Computed values

CsAlS2 in No. 15; diffusion Monte Carlo on cohesion (with LDA's fixed nodes); atomisation energy per atom calculated with diffusion QMC: 4.14 eV atom⁻¹
beta-LiAsSe2; diffusion Monte Carlo on cohesion (with LDA's fixed nodes); atomisation energy per atom calculated with diffusion QMC: 2.99 eV atom⁻¹
Si(CN2)2 in No. 224; diffusion Monte Carlo on cohesion (with LDA's fixed nodes); atomisation energy per atom calculated with diffusion QMC: 5.751 eV atom⁻¹
TeO3 in No. 167; diffusion Monte Carlo on cohesion (with LDA's fixed nodes); atomisation energy per atom calculated with diffusion QMC: 3.25 eV atom⁻¹
Ba3Sr4O7 in No. 166; diffusion Monte Carlo on cohesion (with LDA's fixed nodes); atomisation energy per atom calculated with diffusion QMC: 5.12 eV atom⁻¹
ordered MgTe0.2S0.8 in No. 139; diffusion Monte Carlo on cohesion (with LDA's fixed nodes); atomisation energy per atom calculated with diffusion QMC: 3.70 eV atom⁻¹
SbSeI in No. 62; diffusion Monte Carlo on cohesion (with LDA's fixed nodes); atomisation energy per atom calculated with diffusion QMC: 2.476 eV atom⁻¹
BaAl2Te2Se2 in No. 66; diffusion Monte Carlo on cohesion (with LDA's fixed nodes); atomisation energy per atom calculated with diffusion QMC: 4.05 eV atom⁻¹
Cs2Ca2TeO6 in No. 148; diffusion Monte Carlo on cohesion (with LDA's fixed nodes); atomisation energy per atom calculated with diffusion QMC: 4.26 eV atom⁻¹
zinc-blende BeSe; diffusion Monte Carlo on cohesion (with LDA's fixed nodes); atomisation energy per atom calculated with diffusion QMC: 3.94 eV atom⁻¹; vs experimental value: cohesive energy 725 kJ/mol (heats of formation)
Na2SiTeO6 in No. 146; diffusion Monte Carlo on cohesion (with LDA's fixed nodes); atomisation energy per atom calculated with diffusion QMC: 4.456 eV atom⁻¹
CsHSeO4 in P21/c; diffusion Monte Carlo on cohesion (with LDA's fixed nodes); atomisation energy per atom calculated with diffusion QMC: 3.61 eV atom⁻¹
Ba(C6H4O2N)(NO3) in No. 2; diffusion Monte Carlo on cohesion (with LDA's fixed nodes); atomisation energy per atom calculated with diffusion QMC: 5.08 eV atom⁻¹
CsBaPO4 in No. 11; diffusion Monte Carlo on cohesion (with LDA's fixed nodes); atomisation energy per atom calculated with diffusion QMC: 5.30 eV atom⁻¹
barium tetragermanate-type BaSi4O9 in No. 150; diffusion Monte Carlo on cohesion (with LDA's fixed nodes); atomisation energy per atom calculated with diffusion QMC: 6.38 eV atom⁻¹
C6H5N3 in No. 11; diffusion Monte Carlo on cohesion (with LDA's fixed nodes); atomisation energy per atom calculated with diffusion QMC: 5.01 eV atom⁻¹
SbPS4 in No. 2; diffusion Monte Carlo on cohesion (with LDA's fixed nodes); atomisation energy per atom calculated with diffusion QMC: 3.226 eV atom⁻¹
Na2CN2 in No. 12; diffusion Monte Carlo on cohesion (with LDA's fixed nodes); atomisation energy per atom calculated with diffusion QMC: 4.44 eV atom⁻¹
MgAl2Se4 in No. 82; diffusion Monte Carlo on cohesion (with LDA's fixed nodes); atomisation energy per atom calculated with diffusion QMC: 3.95 eV atom⁻¹
ordered Ba0.75Sr0.25I2 in No. 6; diffusion Monte Carlo on cohesion (with LDA's fixed nodes); atomisation energy per atom calculated with diffusion QMC: 3.67 eV atom⁻¹
AlPS4 in No. 112; diffusion Monte Carlo on cohesion (with LDA's fixed nodes); atomisation energy per atom calculated with diffusion QMC: 3.82 eV atom⁻¹
As in No. 217; diffusion Monte Carlo on cohesion (with LDA's fixed nodes); atomisation energy per atom calculated with diffusion QMC: 2.72 eV atom⁻¹; vs experimental value: As (R-3m): cohesive energy 290 kJ/mol (standard atomization enthalpy)
MgSb2Se4 in No. 36; diffusion Monte Carlo on cohesion (with LDA's fixed nodes); atomisation energy per atom calculated with diffusion QMC: 3.028 eV atom⁻¹
SiF4 in No. 217; diffusion Monte Carlo on cohesion (with LDA's fixed nodes); atomisation energy per atom calculated with diffusion QMC: 5.06 eV atom⁻¹
MgBe2Se3 in No. 36; diffusion Monte Carlo on cohesion (with LDA's fixed nodes); atomisation energy per atom calculated with diffusion QMC: 3.82 eV atom⁻¹
K8Sb2Se in No. 71; diffusion Monte Carlo on cohesion (with LDA's fixed nodes); atomisation energy per atom calculated with diffusion QMC: 2.08 eV atom⁻¹
Li3BN2 in No. 14; diffusion Monte Carlo on cohesion (with LDA's fixed nodes); atomisation energy per atom calculated with diffusion QMC: 4.37 eV atom⁻¹
cubic BN; diffusion Monte Carlo on cohesion (with LDA's fixed nodes); atomisation energy per atom calculated with diffusion QMC: 6.84 eV atom⁻¹; vs experimental value: cohesive energy 6.5 eV per atom (cubic, corrected for zero-point energy)
scheelite-type KIO4; diffusion Monte Carlo on cohesion (with LDA's fixed nodes); atomisation energy per atom calculated with diffusion QMC: 2.92 eV atom⁻¹
Sr3P14 in No. 14; diffusion Monte Carlo on cohesion (with LDA's fixed nodes); atomisation energy per atom calculated with diffusion QMC: 3.58 eV atom⁻¹
monoclinic Na3YCl6 in P21/c; diffusion Monte Carlo on cohesion (with LDA's fixed nodes); atomisation energy per atom calculated with diffusion QMC: 3.872 eV atom⁻¹
Sr3P4 in No. 43; diffusion Monte Carlo on cohesion (with LDA's fixed nodes); atomisation energy per atom calculated with diffusion QMC: 3.70 eV atom⁻¹